We ran rev-vdW-DF2//r2SCAN+rVV10 on the etch step (*O)TiF3 + HF(g) + H2O(g) → *OH + H2O(g) + TiF4(g) (HF breaking the last Ti-O back bond, with H2O as the proton's relay; once the site has reacted with 2 HF; Ti in place of the reacting Si atom; the site also has a dative bond to *OH) on α-cristobalite SiO2(101) with 4.9 single silanols per nm² (1.63 nm² cell) (remark: r2SCAN+rVV10 missed its lab check on barriers; a higher saddle may lie on the way; the saddle covers only a later part of the step) and found that its E(TS) − E(adsorbed reactants) is 0.73 eV.
We ran r2SCAN on r2SCAN+rVV10 geometries on a surface Ta atom (bonded to 10 Ta, and to Cl and Si of the adsorbate; 0.1 Å above the adsorbate-free surface's top heavy atom; Ta-Ta 2.82 to 3.39 Å, Ta-adsorbate Cl 2.64 Å, Ta-adsorbate Si 2.79 Å) beside reacted SiCl4 (split into ClSi (on Ta) and 3 × Cl (on Ta)) on clean Ta(110) (coverage 0.81 per nm²) (remark: other products may be lower) and found that its Bader effective charge of tantalum in the ground state is 0.33 e and its final-state partial charge on Ta from Bader analysis, including the charge of the core hole is -0.40 e.
When MoPt2-type Pt2W ((001) top surface, current along [100], single crystal with fully diffuse surfaces) is calculated with r2SCAN + a Boltzmann size-effect model (remark: not checked against measurements; its bulk resistivity comes from a calculation that missed its lab check), the ρ_film (5 nm, 295 K) is 11.5 μΩ·cm, the ρ_film (10 nm, 295 K) is 10.2 μΩ·cm and the ρ_film (20 nm, 295 K) is 9.50 μΩ·cm.
We ran r2SCAN on an O atom (bonded to 1 Ga and 3 Zn; 3.27 Å from the defect) at an O vacancy holding one H (charge -1; as H on metal; the missing O was bonded to 2 Ga and 1 Zn; nearest metals Zn at 1.7 Å, Ga at 1.7 Å, Ga at 2.1 Å, Zn at 3.4 Å and Ga at 3.5 Å) in amorphous Ga-Zn-O with Ga:Zn = 1:1 (remark: such values missed their lab check; a learned potential made the glass; metals trap two of the electrons) and found that its ¹⁷O quadrupolar coupling constant C_Q is -2.73 MHz and its EFG asymmetry parameter η is 0.16.